Simulation summary

Q: What does r²SCAN+rVV10 give for monoclinic (P21/c) Hf0.5Zr0.5O2 with Sn on 6.25% of the cation sites (clamped to the polar phase's (001) plane at +2% biaxial strain, in its own lowest orientation, one quasi-random Hf15Zr15Sn2O64 cell)?
A: The crystal density is 7.901 g cm⁻³ and the effective phonon frequency of the polar modes is 344 cm-1.

Task: estimate the rev-vdW-DF2 result for solid-phase Hf(C5H5)2Cl2 (molecular crystal, space group P-1, 4 formula units per primitive cell, hypothetical packing copied from the Zr analogue).
Answer: calculated density 2.441 g cm⁻³ and lowest optical phonon frequency at Γ 22 cm-1

Q: What does r²SCAN+rVV10 give for monoclinic (P21/c) HfO2 with In on 12.5% of the cation sites and Ta on 12.5% of the cation sites (stress-free, one quasi-random Hf24In4Ta4O64 cell)?
A: The crystal density is 9.863 g cm⁻³ and the effective phonon frequency of the polar modes is 337 cm-1.

Q: What does r²SCAN+rVV10 give for Ca/Mo co-doped tetragonal HfO2 (P42/nmc) with 6.25% Ca and 6.25% Mo on the cation sites (stress-free, one quasi-random Hf28Ca2Mo2O64 cell) (remark: the tetragonal cell is distorted, and is tetragonal only on average)?
A: The crystal density is 9.775 g cm⁻³.

Q: What does rev-vdW-DF2 give for solid Ga(C8H20N3)Cl2 (C8H20N3 has SMILES CN(C)CC[N-]CCN(C)C) (molecular crystal, space group P21/c, 4 formula units per primitive cell, an ordered model of a disordered crystal)?
A: The calculated density is 1.530 g cm⁻³ and the lattice constant along the unique axis is 13.657 Å.

Q: What does r²SCAN+rVV10 give for monoclinic (P21/c) Hf0.5Zr0.5O2 with Ge on 18.8% of the cation sites (stress-free, one quasi-random Hf13Zr13Ge6O64 cell) (remark: the monoclinic phase is strongly distorted)?
A: The crystal density is 7.577 g cm⁻³ and the effective phonon frequency of the polar modes is 337 cm-1.

Task: estimate the r²SCAN+rVV10 result for Hf0.5Zr0.5O2 (T phase, P42/nmc symmetry) (clamped to the polar phase's (001) plane at -2% biaxial strain, in its own lowest orientation, one quasi-random Hf16Zr16O64 cell).
Answer: crystal density 8.373 g cm⁻³ and effective phonon frequency of the polar modes 184 cm-1

Q: What does DFT (PBEsol) give for amorphous W36Si54N10 (melt-quenched) (remark: a learned potential made the glass)?
A: The volumetric mass density is 9.66 g cm⁻³.

Task: estimate the rev-vdW-DF2 result for solid W(C4H6F3O)4O (C4H6F3O has SMILES CC(C)([O-])C(F)(F)F) (molecular crystal, space group C2/c, 2 formula units per primitive cell).
Answer: calculated density 2.043 g cm⁻³ and lattice constant along the unique axis 5.944 Å

Task: estimate the r²SCAN+rVV10 result for polar orthorhombic (Pca21) Hf0.5Zr0.5O2 with Be on 3.12% of the cation sites and compensating vacancies on 1.56% of the O sites ((001) film at -2% biaxial strain, one quasi-random Zr16Hf15BeO63 cell).
Answer: crystal density 8.192 g cm⁻³ and effective phonon frequency of the polar modes 325 cm-1

Task: estimate the r²SCAN+rVV10 result for the tetragonal (P42/nmc) phase of HfO2 with cation-site Y on 12.5% of cation sites and anion-site F on 6.25% of anion sites (stress-free, one quasi-random Hf28Y4O60F4 cell) (remark: the tetragonal cell is distorted, and is tetragonal only on average).
Answer: crystal density 9.779 g cm⁻³ and effective phonon frequency of the polar modes 218 cm-1

Q: What does rev-vdW-DF2 give for solid Ti2(C6H15NSi)2(NMe2)4 (C6H15NSi has SMILES CC[Si]([N-2])(CC)CC) (molecular crystal, space group P21/c, 2 formula units per primitive cell)?
A: The calculated density is 1.168 g cm⁻³, the lattice constant along the unique axis is 12.750 Å and the lowest optical phonon frequency at Γ is 27 cm-1.

Q: What does r²SCAN+rVV10 give for wurtzite AlN with Li on 16.7% of the cation sites and P on 16.7% of the cation sites (stress-free, one quasi-random Al32Li8P8N48 cell)?
A: The crystal density is 3.124 g cm⁻³, the effective polar phonon frequency normal to the c axis is 527 cm-1 and the c-axis effective polar phonon wavenumber is 520 cm-1.

Task: estimate the rev-vdW-DF2 result for solid C8H18Si2 (SMILES C[Si](C)(C)C#C[Si](C)(C)C) (molecular crystal, space group P21/c, 2 formula units per primitive cell).
Answer: calculated density 0.993 g cm⁻³, lattice constant along the unique axis 10.316 Å and lowest optical phonon frequency at Γ 44 cm-1

Task: estimate the r²SCAN+rVV10 result for Ti-alloyed polar Pca2₁ ZrO2 with Ti on 12.5% of cation sites ((111) film at +2% biaxial strain, one quasi-random Zr28Ti4O64 cell) (remark: the polar phase is strongly distorted).
Answer: crystal density 5.719 g cm⁻³ and effective phonon frequency of the polar modes 257 cm-1

Q: What does r²SCAN+rVV10 give for t-Hf0.5Zr0.5O2:Ca (P42/nmc) with 3.12% Ca on the cation sublattice and 1.56% charge-compensating V_O on the O sublattice (clamped to the polar phase's (001) plane at -1% biaxial strain, in its own lowest orientation, one quasi-random Zr16Hf15CaO63 cell)?
A: The crystal density is 8.136 g cm⁻³ and the effective phonon frequency of the polar modes is 200 cm-1.

Q: What does r²SCAN+rVV10 give for yttrium and germanium co-doped monoclinic Hf0.5Zr0.5O2 (P21/c) on 12.5% and 6.25% of cation sites respectively, with 3.12% of O sites vacant for charge compensation (stress-free, one quasi-random Hf13Zr13Y4Ge2O62 cell)?
A: The crystal density is 7.422 g cm⁻³ and the effective phonon frequency of the polar modes is 340 cm-1.

Task: estimate the r²SCAN+rVV10 result for wurtzite GaN with 33.3% Y on the cation sublattice ((0001) film at +3% biaxial strain, one quasi-random Ga32Y16N48 cell).
Answer: crystal density 5.500 g cm⁻³, effective polar phonon frequency normal to the c axis 443 cm-1 and c-axis effective polar phonon wavenumber 366 cm-1

Task: estimate the r²SCAN+rVV10 result for t-HfO2:Al (P42/nmc) with 12.5% Al on the cation sublattice and 3.12% charge-compensating V_O on the O sublattice (clamped to the polar phase's (001) plane at 0% biaxial strain, in its own lowest orientation, one quasi-random Hf28Al4O62 cell) (remark: the tetragonal cell is distorted, and is tetragonal only on average).
Answer: crystal density 9.663 g cm⁻³ and effective phonon frequency of the polar modes 272 cm-1

Task: estimate the r²SCAN+rVV10 result for monoclinic (P21/c) HfO2 with uncompensated vacancies on 6.25% of the O sites (stress-free, Hf32O60 cell).
Answer: crystal density 10.205 g cm⁻³ and effective phonon frequency of the polar modes 356 cm-1

Task: estimate the rev-vdW-DF2 result for solid Zn(C8H17N2)2 (C8H17N2 has SMILES C=C([N-]N(C)C)C(C)(C)C) (molecular crystal, space group P-1, 2 formula units per primitive cell).
Answer: calculated density 1.226 g cm⁻³

Q: What does r²SCAN+rVV10 give for Ti-alloyed polar Pca2₁ HfO2 with Ti on 18.8% of cation sites (stress-free, one quasi-random Hf26Ti6O64 cell)?
A: The crystal density is 9.560 g cm⁻³ and the effective phonon frequency of the polar modes is 285 cm-1.

Task: estimate the r²SCAN+rVV10 result for tetragonal (P42/nmc) ZrO2 with Si on 6.25% of the cation sites (clamped to the polar phase's (001) plane at -2% biaxial strain, in its own lowest orientation, one quasi-random Zr30Si2O64 cell).
Answer: crystal density 6.031 g cm⁻³ and effective phonon frequency of the polar modes 256 cm-1

Q: What does r²SCAN+rVV10 give for Ce-alloyed polar Pca2₁ Hf0.5Zr0.5O2 with Ce on 12.5% of cation sites (stress-free, one quasi-random Hf14Zr14Ce4O64 cell)?
A: The crystal density is 8.064 g cm⁻³ and the effective phonon frequency of the polar modes is 292 cm-1.

Q: What does rev-vdW-DF2 give for solid Ni(C12H28NP2SeTe)2 (C12H28NP2SeTe has SMILES CC(C)P(=[Se])(N=P([Te-])(C(C)C)C(C)C)C(C)C) (molecular crystal, space group P-1, 1 formula unit per primitive cell)?
A: The calculated density is 1.818 g cm⁻³ and the lowest optical phonon frequency at Γ is 33 cm-1.

Q: What does DFT (PBEsol) give for randomly placed Cu vacancies in tetragonal CuAl2 (I4/mcm, tetragonal) (11.9 per 100 lattice sites, or 36% of the Cu sites) (remark: a cell changed shape, which a film might not allow)?
A: The crystal density is 3.82 g cm⁻³ and the volumetric strain with respect to the ideal crystal with an equal number of sites (error bar of at least 0.5 percentage points) is -5.0 %.

Task: estimate the r²SCAN+rVV10 result for Tm-doped monoclinic HfO2 (P21/c) with Tm on 12.5% of cation sites and charge-compensating vacancies on 3.12% of O sites (stress-free, one quasi-random Hf28Tm4O62 cell).
Answer: crystal density 9.927 g cm⁻³ and effective phonon frequency of the polar modes 336 cm-1

Q: What does rev-vdW-DF2 give for solid Ga2(C12H18N2O2)(Me)4 (C12H18N2O2 has SMILES CC([O-])=CC(C)=NCCN=C(C)C=C(C)[O-]) (molecular crystal, space group P-1, 1 formula unit per primitive cell, hypothetical packing copied from the Al analogue)?
A: The calculated density is 1.516 g cm⁻³ and the lowest optical phonon frequency at Γ is 32 cm-1.

Q: What does r²SCAN+rVV10 give for Ba-substituted polar orthorhombic Hf0.5Zr0.5O2 with Ba on 6.25% of cation sites and 3.12% of the O sites vacant to compensate it ((111) film at -2% biaxial strain, one quasi-random Hf15Zr15Ba2O62 cell)?
A: The crystal density is 8.265 g cm⁻³ and the effective phonon frequency of the polar modes is 304 cm-1.

Q: What does rev-vdW-DF2 give for solid Ga2(C7H13N2)2(Me)4 (C7H13N2 has SMILES CC(C)[N-]C1=NCCC1) (molecular crystal, space group P21/c, 2 formula units per primitive cell, hypothetical packing copied from the Al analogue)?
A: The calculated density is 1.406 g cm⁻³, the lattice constant along the unique axis is 8.364 Å and the lowest optical phonon frequency at Γ is 32 cm-1.

Task: estimate the DFT (PBEsol) result for amorphous Ir65O35 (melt-quenched) (remark: its elements have begun to separate, so it may depend on the cell's size; a learned potential made the glass).
Answer: volumetric mass density 15.5 g cm⁻³

Q: What does DFT (PBEsol) give for randomly placed interstitial H atoms in hexagonal Ru (P63/mmc, hexagonal) (3.1 per 100 lattice sites)?
A: The crystal density is 12.6 g cm⁻³ and the volumetric strain with respect to the ideal crystal with an equal number of sites (error bar of at least 0.5 percentage points) is 0.5 %.